HSE06@PBE run on Ba2InSbSe5 (No. 36), (001) in-plane biaxial strain of +3% finished: theoretical direct gap Eg,dir = 1.822 eV
GW (G₀W₀@PBEsol) run on Sr2ZrTiO6 (No. 123), pressurized to 15 GPa finished: theoretical direct gap Eg,dir = 4.332 eV
SevenNet-l3i5 (machine-learned potential) run on Ga2Al2GeO8 (No. 8), +2% uniaxial strain parallel to [001] finished: atomic volume = 10.8 Å3/atom
rVV10 run on WZrSe4 (No. 156), keeping the WPtSe4 lattice finished: N(E) within ~0.2 eV of EF = 0.370 states/eV per atom